Calculated properties

Task: estimate the PW91 result for Fe2CoPd in P4/mmm.
Answer: total magnetic moment per atom 1.96 μB/atom

Task: estimate the GGA-PBEsol result for hexagonal ordered Mg0.5Zn0.5 in P-6m2, No. 187 ((0001) biaxial strain, ε = -0.75%).
Answer: average DOS within approximately ±0.2 eV of the Fermi level 0.291 states/eV per atom, ⟨vF⟩ 10.92 10⁵ m/s, energy relative to the unstrained structure 0.979 meV atom⁻¹ and average of the two in-plane principal stresses (tension taken as positive) -1.390 GPa

Experiment gives unstrained TiBaO3 (P4mm) an electronic permittivity of 5.8 (square of refractive index) and a size of the birefringence of 0.07 (single crystal). Experiment gives unstrained TiBaO3 (perovskite) a refractive index of 2.4 (optical).
Task: estimate the r²SCAN result for rhombohedral TiBaO3 (uniaxial strain ε = -1.5% along [0001]).
Answer: min. optical phonon freq. at Γ (imag. as negative) 170.0 1/cm, ⟨ε∞⟩ 5.377, long-wavelength index of refraction (isotropic average) 2.319 and optical anisotropy Δn (ne − no) -0.102

Task: estimate the MACE-MPA-0 (machine-learned potential) result for Sc6InN7 in Immm (at 9 GPa).
Answer: volume 11.2 Å3/atom

Q: What does rev-vdW-DF2 give for tetragonal Ti4LaCa2NaO12 in P-42m, No. 111 ((100) biaxial strain, ε = -0.8%)?
A: The hole eff. mass (directional harmonic avg.) is 1.836 m₀.

Task: estimate the GGA-PBE result for rutile ZnF2 in P42/mnm (+0.8% biaxial strain in the (001) plane).
Answer: min. optical phonon freq. at Γ (imag. as negative) 68.89 1/cm

Q: What does GGA-PBE give for tetragonal Pb2Mo in I4/mmm, No. 139?
A: The volume is 22.5 Å3/atom.

Task: estimate the GGA-PBEsol result for trigonal PbGe2SiO8 in P3m1, No. 156.
Answer: volume 22.4 Å3/atom

Q: What does MACE-MPA-0 (machine-learned potential) give for cubic ZrHfSrPbO6 in F-43m, No. 216?
A: The heat of formation is -3.03 eV per atom.

Task: estimate the GGA-PBEsol result for CsSb in F-43m.
Answer: heat of formation 0.76 eV per atom

Task: estimate the GGA-PBEsol result for beta-cristobalite-type GeO2 in I-42d, No. 122 (remark: doubtful).
Answer: ⟨dNN⟩ 1.771 angstrom and mean Ge-site bond distance (CN = 4) 1.771 angstrom

Task: estimate the MACE-MPA-0 (machine-learned potential) result for orthorhombic TaTiS4 in Cmmm, No. 65 (remark: doubtful: the cell is unstable against strain in DFT).
Answer: compression modulus 77 GPa

Q: What does GGA-PBE give for tetragonal SnSi6C7 in I-4m2, No. 119 ((001) biaxial strain, ε = +1%)?
A: The volume is 11.4 Å3/atom.

Q: What does HSEsol give for orthorhombic ZrHf2GeO8 in Cmmm, No. 65?
A: The calculated bandgap is 4.05 eV.

Q: What does WC give for orthorhombic TaScO4 in Cmmm, No. 65 (keeping the AlTaO4 lattice) (remark: doubtful)?
A: The electron band mass is 0.74 m₀.

Q: What does LDA give for cubic Ca3CSe in Pm-3m, No. 221 (remark: without LO-TO splitting)?
A: The highest-frequency Γ mode without LO–TO splitting is 393 1/cm.

Q: What does PBE+D3(BJ) give for orthorhombic SnO in Pmn2_1, No. 31 ((010) biaxial strain, ε = +1%)?
A: The distance from oxygen to the furthest atom in its first coordination sphere is 2.172 angstrom and the ε⊥ (normal to the (010) plane) is -0.421 %.

Task: estimate the GGA-PBEsol result for monoclinic W4Ta in C2/m, No. 12 (under biaxial strain of +2.4% in the (001) plane, other dimensions fixed).
Answer: average DOS within approximately ±0.2 eV of the Fermi level 0.388 states/eV per atom, energy relative to the unstrained structure 36.80 meV atom⁻¹ and average of the two in-plane principal stresses (tension taken as positive) 14.58 GPa

Q: What does LDA give for KPbCl3 in Pm-3m?
A: The compression modulus is 29 GPa.

Task: estimate the HSE06@PBE result for orthorhombic HCl in Cmc2_1, No. 36.
Answer: calculated bandgap 7.25 eV

As measured, VN (fcc, Fm-3m) has a formation enthalpy of -217.1 kJ/mol.
Task: estimate the GGA-PBE result for VN in P4/nmm.
Answer: heat of formation -1.02 eV per atom

Q: What does rev-vdW-DF2 give for ZrSi3C4 in Pmm2?
A: The average DOS within approximately ±0.2 eV of the Fermi level is 0.168 states/eV per atom.

Task: estimate the optB88-vdW result for a sheet of PtTe2 (+1% biaxial strain in its plane).
Answer: EA 4.15 eV

Q: What does B3LYP give for hexagonal ordered Sn0.5Si0.5C in P6_3mc, No. 186 (-1.5% strain along [0001], no Poisson relaxation) (remark: doubtful: it includes the strain energy of another functional's geometry)?
A: The energy relative to the unstrained structure is 4.922 meV atom⁻¹.